Calculated properties

Crystal	Space group	Case	Method	r_min(Ca–P), charge state q = +1 [Å]	off-center distance of the Ca dopant, charge state +1 [Å]	r_min(Ca–P), charge state q = 0 [Å]	off-center distance of the Ca dopant, charge state 0 [Å]	r_min(Ca–P), charge state q = -1 [Å]	off-center distance of the Ca dopant, charge state -1 [Å]
ordered In0.25Al0.75P	P-43m, cubic	Ca_In defect, an ordered alloy	HSE06	2.69	0.26	2.69	0.25	2.66	0.02